Calculated properties

* amorphous InGaZnO4 bearing 6.9 OH groups per square nanometer, surface Ga atom (bonded to 3 O, and to N of the adsorbate; 1.0 Å below the adsorbate-free surface's top heavy atom) beside the adsorbed product of the step O-H* + Ti(NMe2)4 → O-Ti(NMe2)3* + HNMe2, θ = 0.86 nm⁻²: r²SCAN ΔSCF on r²SCAN+rVV10 geometries (remark: its lab check passed, but had no case like this; one small patch, and a learned potential made the glass; the surface is metastable, as it has a lower form; its calibration, in a metal, may not carry over; the product may have lower forms) Ga 2p3/2 XPS binding energy referred to the vacuum level of the surface before adsorption and calibrated to a single measured peak 1121.91 eV